Crystal	Symmetry	System	Theory	Remark	Result
bare cubic TaN(100), distorted	-	surface N atom (bonded to 4 Ta, and to Si of the adsorbate; 0.6 Å below the adsorbate-free surface's top heavy atom) beside reacted SiCl2 (split into ClSi (on N and Ta) and Cl (on Ta)), coverage 0.65 per nm²	RPBE ΔSCF on r2SCAN+rVV10 geometries	its lab check passed, but had no case like this; the thin slab distorts; the surface is metastable, as it has a lower form; includes a rearrangement of the slab; the slab is probably too thin, so it may be 0.4 eV off; other products may be lower	N 1s BE (vs. EF, one-point calibration to experiment) 396.97 eV; nitrogen 1s core-electron binding energy shift (ΔCEBE) from the same level in the substrate -1.48 eV
NH3(ads) on Rh(211) (1.7 CH3C5H4/nm² preadsorbed)	-	1.78 nm² cell	rev-vdW-DF2	this method missed its lab check on clean surfaces; the layer has a lower arrangement that the search missed	adsorption energy (negative values indicate binding) -0.97 eV
amorphous solid Ta60Al15N25	-	melt-quenched, atoms at rest	PBEsol + Kubo-Greenwood	the same calculation in r2SCAN missed its lab check on glasses; a learned potential made the glass	residual dc resistivity 201 μΩ·cm
reaction Ru(cymene)(chd)* → Ru(cyclo[CH2CHCHCHCHCH])(cymene)* + H* on Ru(10-11)	-	chd: 1,3-cyclohexadiene, cymene: p-cymene	harmonic transition-state theory on optB88-vdW//rev-vdW-DF2	the same calculation in rev-vdW-DF2 missed its lab check on barriers; an adsorbate's ring lies on the surface, and has nearly left its metal; a lower path, on which other bonds change too, may exist	log10 of the site-normalized backward rate constant in s⁻¹ at unit coverages, 300 °C -21.4
diamond-cubic Ge	Fd-3m	Mg in an interstitial position (Mg_i), charge +2	HSE06 (partly with r2SCAN force constants) + T-matrix	not checked against measurements	lowest phonon scattering resonance frequency (sharp or broad) from phase-shift analysis 3.8 THz
OH-terminated α-cristobalite SiO2(101) with 4.9 single Si-OH groups per nm²	-	band of the Hf-O stretch of O bonded to C and Hf (mixed with the O-C stretch of CH3 bonded to O; 2 modes per cell) at the reacting site before the step O-Hf(OMe)3* + H2S → O-Hf(OMe)2(SH)* + MeOH (earlier: Hf(OMe)4 monomer binds at O-H and loses OMe as MeOH), 1.6 nm² cell	GGA-PBEsol	such values missed their lab check in r2SCAN+rVV10; less sure, as it couples to atoms that were held	intensity-weighted average harmonic wavenumber 487 cm^-1
rutile MgF2	P4_2/mnm	Ru in an interstitial position (Ru_i)	r²SCAN	the spin is unsure; a lower state may be missing	N_unpaired (q = +4) 2; N_unpaired (q = +3) 1; N_unpaired (q = +2) 0.0; N_unpaired (q = +1) 1; N_unpaired (q = 0) 2; N_unpaired (q = -1) 1
C	Fd-3m	vacancy–H complex (Vac_C–H_i), charge -2, Cs symmetry, local vibrational mode: the 2nd highest of 2, a bend or wag of H across its bond to C	RPBE at r2SCAN's lattice	may depend on the cell's size and k-points	harmonic wavenumber 1420 cm^-1
wurtzite AlN	-	Ca–Ti complex (Ca_Al–Ti_Al), in its lowest form at each charge	DD-r2SCAN	not checked against measurements	lowest eigenvalue of the elastic dipole tensor in charge state -1, with the Fermi level at the VBM (positive for lattice expansion) 11.6 eV; middle principal elastic dipole moment at charge -1, Fermi level at VBM (sign convention: positive expands the crystal) 31.7 eV; most positive principal value of the elastic dipole tensor for charge state -1, Fermi level pinned at the VBM (positive for an expansive defect) 31.9 eV
the aqueous cleavage of the Si-O bond of Si(C6H5)(OH)2-OSiH3 (a cluster model of a low-k film or a silane's monolayer) by water	-	3 further explicit waters, in pure water, associative path	PBE0-D3(BJ)/SMD//B3LYP-D4	this method missed its lab check; the change with temperature is unreliable	common logarithm of the transition-state theory (TST) rate per bond per second in pure water at 80 °C -1.0; common logarithm of the transition-state theory (TST) rate per bond per second in pure water at 160 °C -0.1
amorphous In-Ga-Zn-O (In:Ga:Zn = 5:1:3)	-	Zn atom (bonded to 4 O at 1.98 to 2.05 Å), defect-free, quenched sample 5	r²SCAN	such values missed their lab check; a learned potential made the glass; the sign means little, as η is near 1	⁶⁷Zn NQCC (C_Q) 16.0 MHz; quadrupolar asymmetry 0.92
SiMe3(NMe2) adsorbed on β-Si3N4(0001) with 6.0 Si-H and 6.0 NH per nm²	-	coverage 0.67 per nm², intact	r2SCAN+rVV10	-	Bader charge on the adsorbate (net, positive for electron loss) 0.00 e; change in vacuum level on adsorption -0.14 eV